Ca$_{3}$Rh$_{2}$Ge$_{4}$ (C2/m); r²SCAN; ρλ figure of merit along the worst transport axis: 32.1 ×10⁻¹⁶ Ω m²
Co$_{5}$RhPt$_{2}$ (I4mm); r²SCAN; ρλ figure of merit along the worst transport axis: 12.9 ×10⁻¹⁶ Ω m²; degree of spin polarization of the current: 66 %